We ran HSE06+D3 on SrLaAsTe (R3m) and found that its magnetic moment is 0.00 μB/atom.
We ran r2SCAN on NaTi12B6N6S6 (P-62m) and found that its magnetic moment is 0.00 μB/atom.
When Sr3Cd2P2Se2 (R-3m) is calculated with r2SCAN, the magnetic moment is 0.00 μB/atom.
We ran r2SCAN on NaPd3AsP5 (Cc) and found that its magnetic moment is 0.00 μB/atom.
When Cs2Cd2O3 (P21/m) is calculated with r²SCANh, the magnetic moment is 0.00 μB/atom.
We ran r²SCAN+U on ordered Hf0.25Ti0.75O2 (P-4m2) and found that its magnetic moment is 0.00 μB/atom.
We ran r²SCAN+rVV10 on BaAg2GeS4 (P3121) and found that its magnetic moment is 0.00 μB/atom.
When Al2H6B3C3P5O20 (P21) is calculated with HSEsol, the magnetic moment is 0.00 μB/atom.
When Li2Nb4O11 (C2/c) is calculated with HSE06, the magnetic moment is 0.00 μB/atom.
When zincblende AlP (F-43m) is calculated with r2SCAN, the magnetic moment is 0.00 μB/atom.
When Bi3SbTe2 (C2/c) is calculated with r²SCAN+rVV10, the magnetic moment is 0.00 μB/atom.
We ran r²SCAN+rVV10 on InSn2Sb (R3m) and found that its magnetic moment is 0.00 μB/atom.
When ScCo2P2 (P-3m1) is calculated with r2SCAN, the magnetic moment is 0.00 μB/atom.
We ran r2SCAN on Mn4GaAlC2 (P-6m2) and found that its magnetic moment is 0.00 μB/atom.
When Sr2Ag7Se6 (P-31m) is calculated with r2SCAN, the magnetic moment is 0.00 μB/atom.
When K3Rh9In3Sn8 (P-6m2) is calculated with r²SCAN+rVV10, the magnetic moment is 0.00 μB/atom.
We ran r2SCAN on Na5TlCo2Hf2V6O24 (C2/c) and found that its magnetic moment is 0.15 μB/atom.
We ran r²SCAN+rVV10 on Ag8PbMg25In6Te40 (P-4) and found that its magnetic moment is 0.00 μB/atom.
We ran r2SCAN on Be2Si2C3 (I-4m2) and found that its magnetic moment is 0.00 μB/atom.
When Ti2WB6 (P6/mmm) is calculated with r2SCAN, the magnetic moment is 0.00 μB/atom.
When RbHf2B6 (Pbcm) is calculated with r2SCAN, the magnetic moment is 0.00 μB/atom.
When ScRe4N3 (P-6m2) is calculated with r2SCAN (remark: the magnetic order is undecided), the magnetic moment is 0.08 μB/atom.
We ran r2SCAN on Cs2ZnHfS4 (Fddd) and found that its magnetic moment is 0.00 μB/atom.
We ran r2SCAN on Cs2MgCl4 (I4/mmm) and found that its magnetic moment is 0.00 μB/atom.
We ran r2SCAN on hexagonal YAlO3 and found that its magnetic moment is 0.00 μB/atom.
We ran r²SCAN+rVV10 on Al3SbBr6 (P63) and found that its magnetic moment is 0.00 μB/atom.
We ran PBEsol on Hf2Te (C2/m) and found that its magnetic moment is 0.00 μB/atom.
When Ca2As2O7 (Pnma) is calculated with r2SCAN, the magnetic moment is 0.00 μB/atom.
When Th2Ir2Pt4Ga (R-3m) is calculated with r2SCAN, the magnetic moment is 0.00 μB/atom.
When Cs6Pt5 (R-3) is calculated with r2SCAN, the magnetic moment is 0.00 μB/atom.
When TaWS (P4/nmm) is calculated with r2SCAN, the magnetic moment is 0.00 μB/atom.
When GeSbBr (P-3m1) is calculated with r²SCAN+D4, the magnetic moment is 0.00 μB/atom.